{"compound": "α-cristobalite SiO2 (101) with silanol number α_OH = 4.9 nm⁻² (single silanols)", "system": "C atom (in C2F3O2; bonded to 2 O and C) of the adsorbed product of the step OH* + CF3COOH → O2CCF3* + H2O, at a coverage of 0.61/nm²", "method": "r2SCAN on r2SCAN+rVV10 geometries", "remark": "the product may have lower forms", "Bader charge of C (ground state) [e]": 1.76}